DFT results

At the ωB97X-D3(BJ) level, gaseous RuF3(OH)⁺ (doublet, cation of: trifluoro(hydroxo)ruthenium) shows a shortest Ru-F distance (center to ligand) of 1.751 Å, a longest Ru-F distance (center to ligand) of 1.799 Å, a Ru-O distance of 1.762 Å, a smallest F-Ru-F angle of 100 degrees, a largest F-Ru-F angle of 132 degrees and a smallest F-Ru-O angle of 93 degrees.
According to ωB97X-D3(BJ), gaseous RuF6 (name: ruthenium hexafluoride) has a shortest Ru-F distance (center to ligand) of 1.794 Å, a longest Ru-F distance (center to ligand) of 1.826 Å, a smallest F-Ru-F angle of 90 degrees and a largest F-Ru-F angle of 180 degrees.